Computed values

TaNbAsN [Pc]; GGA-PBE; formation energy from the elements: -0.56 eV per atom
trigonal Te, under biaxial strain of +2% in the (0001) plane, other dimensions fixed; WC (remark: doubtful: the gap is so narrow that the bands may be inverted); hole conductivity effective mass (directional harmonic mean): 0.147 m_e; vs experiment: unstrained Te (P3121): hole mass 0.19 m_e